Task: estimate the r2SCAN result for Nb3Rh2Au [P4/mmm].
Answer: Nb 4d PDOS at EF (states/eV/Nb atom) 1.17, Rh 4d PDOS at EF (states/eV/Rh atom) 0.38 and Au 5d PDOS at EF (states/eV/Au atom) 0.14

Task: estimate the r2SCAN result for YSn3S6 [P21/m].
Answer: Y 4d PDOS at EF (states/eV/Y atom) 0.19, Sn 5s PDOS at EF (states/eV/Sn atom) 0.27, Sn 5p PDOS at EF (states/eV/Sn atom) 0.088 and S 3p PDOS at EF (states/eV/S atom) 0.23